MnAu<sub>2</sub>Ag<sub>6</sub> (C2/m), (001) surface, 12.1 Å thick film / SevenNet-l3i5 (machine-learned potential) / E<sub>surf</sub>: 0.78 J/m2
Nb<sub>3</sub>CrAl<sub>2</sub>C<sub>2</sub> (P3m1) / PET-OMat-S (machine-learned potential) / volume per atom: 14.0 Å³/atom
RhPoBr (C2/m), isolated sheet, 2-layer-thick film / rVV10 / CBM depth below vacuum: 4.36 eV
MgCu4In (F-43m), Fe substituting for Cu, 1 in 16 / HSEsol / N(E) within ~0.4 eV of E<sub>F</sub>: 0.340 states/eV per atom / DOS spin polarization near E<sub>F</sub>: -1.87 % / total spin moment m<sub>s</sub> of the cell: 2.679 Bohr magnetons / maximum site-projected spin moment: 3.084 Bohr magnetons